compound; space group; experimental value; method; formation energy [eV/atom]
PtTcCl6 (platinum technetium chloride); P-1, #2; -; r²SCAN+rVV10; -0.81
Ti-Mo-Ir-Ga compound Ti2MoIr3Ga3; R-3c, #167; -; DFT (PBE); -0.55
Sr-Cd compound Sr2Cd; I4/mmm, #139; -; DFT (r2SCAN); -0.24
ScCo2Si2 (scandium cobalt silicide); Pbcm, #57; -; DFT (r2SCAN); -0.64
hexagonal ZnTe; P6_3mc, #186; ZnTe (F-43m): formation enthalpy = -0.6094 eV/atom; DFT (r2SCAN); -0.56
CaAu2O4; I41/a; -; DFT (PBE); -1.09
CsAgHg2I6 (cesium silver mercury iodide); P2_1, #4; -; r²SCAN+rVV10; -0.60
Sn5Sb2Te8; P-3m1, #164; -; r²SCAN+rVV10; -0.22
TaW2N3 (tantalum tungsten nitride); P4/mmm, #123; -; DFT (r2SCAN); -0.64
SbSF; P21; -; r²SCAN+D4; -1.23
NbTcO4Cl4; Amm2, #38; -; r²SCAN+rVV10; -1.58
Cs3OH(OH)2·2H2O; Amm2, #38; -; DFT (r2SCAN); -1.06
V3SBr7; P3m1, #156; -; r²SCAN+U+rVV10; -1.01
PaF5 (protactinium fluoride); I4/m, #87; -; r²SCAN+rVV10; -3.98
Pr2MgMnO6 (praseodymium magnesium manganese oxide); R-3, #148; -; r²SCAN+U; -3.13
Mg2ZnN2; C2/m; -; hybrid DFT (HSE06); -0.48